bixbyite In2O3 (Ia-3), B(In) defect, 24d Wyckoff site with 6 oxygen neighbors, average site–O distance 2.19 Å | HSE06 hybrid DFT (remark: a further charge may be stable) | lowest stable charge state: 0.00 e
melt-quenched amorphous InGaZnO4 (quench rate 270 K/ps), Ga atom (bonded to 4 O; 3.33 Å from the defect) at an O vacancy holding one H (charge -1; as H on metal; the missing O was bonded to 2 In, 1 Ga and 1 Zn; nearest metals Zn at 1.8 Å, In at 1.8 Å, Ga at 1.9 Å, In at 2.7 Å and Ga at 3.3 Å) | r2SCAN meta-GGA (remark: such values missed their lab check; a learned potential made the glass; it may ionize in a larger cell; metals trap two of the electrons, and in HSE06 such forms are almost never as stable as charge +1; includes a lasting rearrangement of the glass) | ⁷¹Ga quadrupole coupling constant (C_Q): 17.2 MHz | asymmetry parameter η of the electric field gradient tensor: 0.52
amorphous indium-gallium oxide (1:5 In:Ga), Ga atom (bonded to 4 O; 3.03 Å from the defect) at interstitial H (charge -1; as H on metal; nearest metals Ga at 1.5 Å, Ga at 2.5 Å, In at 2.5 Å, Ga at 3.0 Å and Ga at 3.2 Å) | r2SCAN meta-GGA (remark: not checked against measurements; a learned potential made the glass; usually not the lowest form at this charge; includes a lasting rearrangement of the glass; without the cell's charged background, about 0.2 eV higher per unit of positive charge; with the core hole its sign may differ) | initial-state Ga 1s core-level shift (CLS) from the mean Ga binding energy in the defect-free film: 0.36 eV | Ga 1s BE shift (initial state only, same atom, defective minus pristine): 0.11 eV
amorphous 2:1:2 indium-gallium-zinc oxide, O atom (bonded to 2 In and 2 Zn; 3.59 Å from the defect) at an O vacancy holding two H (charge +2; as one H on metal and a hydroxyl; the missing O was bonded to 3 In and 1 Ga; nearest metals Ga at 1.8 Å, In at 2.3 Å, In at 2.5 Å, In at 2.5 Å and Ga at 3.6 Å) | r2SCAN meta-GGA (remark: such values missed their lab check; a learned potential made the glass; the sign means little, as η is near 1) | ¹⁷O quadrupolar coupling constant C_Q: 2.02 MHz | asymmetry parameter η of the electric field gradient tensor: 0.94
Al(EtCp)(CH3)2 adsorbed on Al/Ir-terminated IrAl(110) | detailed balance with unit sticking on optB88-vdW//rev-vdW-DF2 (remark: the same calculation in rev-vdW-DF2 missed its lab check on binding energies) | log₁₀ of the desorption rate coefficient in s⁻¹ at 200 °C: -8.4 | log₁₀ of the desorption rate coefficient in s⁻¹ at 300 °C: -3.2 | log₁₀ of the desorption rate coefficient in s⁻¹ at 400 °C: 0.4
gas-phase dissociative ionization e⁻ + Mn(MeCp) → Mn⁺ + MeCp + 2 e⁻ | B2GP-PLYP-D3(BJ)//ωB97X-D3(BJ) (remark: not checked against measurements) | thermochemical onset at 0 K: 9.61 eV
dissociation of adsorbed TiBr2 into adsorbed TiBr and an adsorbed Br atom on Al-terminated γ-TiAl(110) | rev-vdW-DF2 (remark: this method puts whole depositions too far uphill) | reaction energy with each species adsorbed separately: 0.72 eV
amorphous In-Zn oxide (In:Zn = 1:3), Zn atom (bonded to 4 O; 2.39 Å from the defect) at interstitial H (charge +1; as a hydroxyl; nearest metals Zn at 2.4 Å, Zn at 2.4 Å, Zn at 2.4 Å, In at 2.5 Å and In at 2.7 Å) | LAK on r2SCAN geometries (remark: such values missed their lab check; a learned potential made the glass; the sign means little, as η is near 1) | ⁶⁷Zn quadrupole coupling C_Q (eQV_zz/h): -22.9 MHz
diffusion of B toward the bulk at the stepped Mo(321) surface, 1.8 × 10¹⁴ B atoms/cm², from the preferred adsorption site to the preferred site up to 2.15 Å below the surface | rev-vdW-DF2 + harmonic transition-state theory (remark: not checked against measurements) | common logarithm of the first-order rate constant (s⁻¹) at 200 °C: -10.0 | common logarithm of the first-order rate constant (s⁻¹) at 300 °C: -6.0 | common logarithm of the first-order rate constant (s⁻¹) at 400 °C: -3.3
the gas-phase dissociative electron attachment e⁻ + Si(nPr)(OMe)2 → Si(nPr)(OMe)⁻ + OCH3 | PBE0-D3(BJ)//ωB97X-D3(BJ) (remark: not checked against measurements) | thermochemical onset at 0 K: 3.03 eV
bare wurtzite ZnO(10-10), reaction Zn(OiPr)* + iPrOH(g) → Zn(OiPr)2* + H* (on O) at a top Zn atom (originally bonded to 3 O), 1.34 nm² cell | RPBE//r2SCAN+rVV10 (remark: not checked against measurements) | ΔE_uptake of the ligand: -0.13 eV
amorphous SiO2 with 4.1 OH per nm², MoOF4 adsorbed on a full inhibitor layer of bis(dimethylamino)dimethylsilane (bound by SiMe2(NMe2)2 + H* → SiC4H12N* + C2H7N; 2.1 per nm²), 1.45 nm² cell, gas at 10 Pa | transition-state theory on HSE06-D3(BJ)//r2SCAN+rVV10 (remark: not checked against measurements; one patch of a glass that a learned potential made; the slab has a lower form; with estimated vibrations) | log10(θ) at adsorption-desorption equilibrium for the intact molecule, 400 °C, reactions ignored: -6.8
Si (Fd-3m), uniaxial tension along [100] superimposed on a constant hydrostatic tensile stress of 2 GPa, other stress components relaxed, stress and strain relative to the hydrostatic state | r2SCAN meta-GGA | interatomic distance for the most elongated Si–Si neighbor pair under 27.5% tensile strain: 2.560 Å | interatomic distance for the most elongated Si–Si neighbor pair under 30% tensile strain: 2.576 Å | interatomic distance for the most elongated Si–Si neighbor pair under 32.5% tensile strain: 2.584 Å
4H-SiC, V(Si)-P(Si) associate, 4H polytype, charge -1, spin 1, on the hexagonal site of Si and the quasi-cubic site of Si, about Cs symmetry, nucleus: C with 3 Si at 1.82 to 1.83 Å, with the most spin, mean of 2 alike | HSE06 hybrid DFT | smallest-magnitude principal value of the ¹³C hyperfine tensor: 36.1 MHz | middle principal component of the carbon-13 HFC tensor (ordered by magnitude): 36.9 MHz | ¹³C hyperfine tensor eigenvalue with the largest absolute value: 111 MHz | core-polarization correction to the ¹³C Fermi-contact hyperfine coupling: -28.5 MHz
ligand exchange between [Ge(OH)5]⁻ and H2O2 yielding [Ge(HO2)(OH)4]⁻ and H2O in aqueous solution, ligand, in any protonation state: peroxide | DLPNO-CCSD(T)/CBS//B3LYP-D4 plus ωB97M-V/SMD solvation with no outer waters (remark: not checked against measurements, and ωB97M-V/SMD's mean absolute error on binding constants is 8.1 log units) | log K at 25 °C: 2.1
gas-phase dimer dissociation [MgBr2]2 → 2 MgBr2 | r2SCAN-D4//ωB97X-D3(BJ) (remark: not checked against measurements) | dissociation energy at 0 K: 1.66 eV
CH3C(C)CHC + O → CH2C(C)CHC + OH reaction with all species adsorbed on Ru(0001) | harmonic transition-state theory on RPBE//rev-vdW-DF2 | log10 of the forward reaction rate per site in s⁻¹ at unit coverages and 200 °C: -3.2 | log10 of the forward reaction rate per site in s⁻¹ at unit coverages and 300 °C: -0.4 | log10 of the forward reaction rate per site in s⁻¹ at unit coverages and 400 °C: 1.5 | log10 of the reverse rate coefficient in s⁻¹ per surface site at 300 °C, for unit coverages of the reacting species: 6.8
amorphous HfO2 with 6.7×10¹⁴ OH/cm², reaction O-H* + PH3 → O-PH2* + H2, simulation cell cross-section 1.19 nm² | r2SCAN+rVV10 (remark: not checked against measurements; one patch of a glass that a learned potential made) | energy of the adsorbed products relative to the separated reactants: -0.05 eV | net reaction energy with reactants and products at infinite separation: 0.04 eV | product desorption energy: 0.09 eV
gallium arsenide GaAs, gallium-vacancy-assisted migration of gallium-site germanium, path: the lowest for long-range travel, charge -2 | GGA-PBEsol | diffusion energy barrier: 1.91 eV
W(NtBu)2(NMe2)2 adsorbed on hydroxylated anatase TiO2(001), with 4.7 terminal OH per nm², molecular adsorption, coverage 0.39 nm⁻² | r2SCAN+rVV10 (remark: not checked against measurements; the real surface's reconstruction is left out) | adsorption energy E_ads (negative = exothermic): -1.83 eV
aqueous Si–Ge oxidation reaction between H2O2 and the Si(GeH3)F2–GeH3 molecular cluster model of SiGe, explicit solvation by 3 extra waters, 1 molar etchant, oxidation in more than one elementary step | PBE0-D3(BJ)/SMD//B3LYP-D4 (remark: this method missed its lab check) | Gibbs energy change ΔG for forming the prereaction complex from the separated reactants at 25 °C: 31.5 kJ/mol | free energy of TS1 (Si–O formation with H transfer) relative to the isolated reactants at 25 °C: 39.6 kJ/mol | Gibbs free energy of the intermediate (adduct) relative to the separated reactants at 25 °C: 37.7 kJ/mol | Gibbs energy of the second transition state relative to the separated reactants (Ge-O forms, Si-Ge breaks, O-O breaks and 2 H transfers, 25 °C): 59.1 kJ/mol | G_rel of the product complex (25 °C, reference: infinitely separated reactants): -432.1 kJ/mol
elementary step cyclo[CCCHCHCH]* ⟶ CHCHCHCC* on the Al-terminated (100) facet of RuAl | rev-vdW-DF2 (remark: not checked against measurements) | reaction energy with each species adsorbed separately: 1.35 eV
Au_4/TiC(100) (clean surface), lowest-energy 2D structure, lying flat | r2SCAN+rVV10 | minimum Au-Au interatomic distance in the cluster: 2.73 Å | distance to the nearest surface C atom: 2.10 Å | sum of the Bader charges of the cluster atoms: -0.59 e | cluster-projected net spin moment, Hirshfeld scheme: 0.0 μB | adhesion energy relative to the free cluster frozen in its supported geometry (positive = bound): 5.97 eV
amorphous 5:1:3 indium-gallium-zinc oxide, In atom (bonded to 6 O; 3.99 Å from the defect) at an O vacancy holding one H (charge +1; as H on metal; the missing O was bonded to 2 In, 1 Ga and 1 Zn; nearest metals In at 2.0 Å, In at 2.2 Å, Zn at 2.5 Å, Ga at 2.8 Å and Zn at 3.6 Å) | r2SCAN meta-GGA (remark: not checked against measurements; a learned potential made the glass; the structure isn't a minimum in HSE06; without the cell's charged background, about 0.2 eV higher per unit of positive charge; with the core hole its sign may differ) | initial-state In 1s core-level shift (CLS) from the mean In binding energy in the defect-free film: -0.25 eV | In 1s BE shift (initial state only, same atom, defective minus pristine): -0.04 eV
amorphous indium-zinc oxide (2:1 In:Zn), O atom (bonded to 3 In and 1 Zn; 2.41 Å from the defect) at interstitial H (charge +1; as a hydroxyl; nearest metals In at 2.6 Å, In at 2.6 Å, Zn at 2.7 Å, Zn at 2.8 Å and Zn at 3.0 Å) | LAK on r2SCAN geometries (remark: such values missed their lab check; a learned potential made the glass; includes a lasting rearrangement of the glass) | ¹⁷O quadrupolar coupling constant C_Q: -1.85 MHz
clean Cu(111) surface, C atom (bonded to 3 H and Al; one of 2 alike) of intact adsorbed AlHMe2, surface coverage 1.14 nm⁻² | RPBE ΔSCF on r2SCAN+rVV10 geometries (remark: its lab check passed, but had no case like this) | Fermi-referenced C 1s XPS binding energy calibrated to a single measured peak: 282.96 eV
CCCC* → CCC* + C* on the Ni-terminated δ-Ni2Si(100) surface (b < a < c) | r2SCAN+rVV10//rev-vdW-DF2 (remark: the same calculation in rev-vdW-DF2 missed its lab check) | forward activation barrier from the adsorbed reactant: 2.01 eV
O vacancy in amorphous In–Ga–O with a cation ratio In:Ga of 1:2, 180-atom supercell, sample 1 | HSE06 (relaxed in HSE06) + transition-state theory with r2SCAN prefactors (remark: a learned potential made the glass; not checked against measurements; a lower path may be missing) | log10(D [cm²/s]) (q = +2, T = 100 °C): -17.9 | log10(D [cm²/s]) (q = +2, T = 200 °C): -14.1 | log10(D [cm²/s]) (q = +2, T = 300 °C): -11.7 | log10(D [cm²/s]) (q = +2, T = 400 °C): -10.0
gas-phase reaction SrCp2 + H2O → SrCp(OH) + CpH | CCSD(T)//PBE0-D3(BJ) (remark: not checked against measurements) | ΔH_298K for the reaction: 68.6 kJ/mol
Os2Al3 (I4/mmm), (111) top surface, current in that plane and perpendicular to [1-10], single crystal with fully diffuse surfaces | r2SCAN + a Boltzmann size-effect model (remark: not checked against measurements; its bulk resistivity comes from a calculation that missed its lab check) | 295 K resistivity of a square nanowire, 5 nm × 5 nm cross-section: 138 uOhm cm | 295 K resistivity of a square nanowire, 10 nm × 10 nm cross-section: 86.8 uOhm cm | 295 K resistivity of a square nanowire, 20 nm × 20 nm cross-section: 62.1 uOhm cm
amorphous 3:1:2 indium-gallium-zinc oxide, O atom (bonded to 1 In, 1 Ga and 2 Zn; 3.15 Å from the defect) at an O vacancy holding one H (charge -1; as H on metal; the missing O was bonded to 1 In, 1 Ga and 2 Zn; nearest metals Zn at 1.9 Å, Ga at 1.9 Å, Zn at 2.4 Å, In at 3.2 Å and Ga at 3.4 Å) | LAK on r2SCAN geometries (remark: such values missed their lab check; a learned potential made the glass; it may ionize in a larger cell; metals trap two of the electrons, and in HSE06 such forms are almost never as stable as charge +1) | ¹⁷O quadrupolar coupling constant C_Q: -2.51 MHz
clean NiAl(110) with adsorbed SiH3, molecular adsorption, coverage 1.08 nm⁻² | r2SCAN+rVV10 | net charge of the adsorbed species by Bader partitioning: -0.12 e | ΔΦ_ads: -0.13 eV | magnitude of the net Hirshfeld spin moment on the adsorbate: 0.00 μB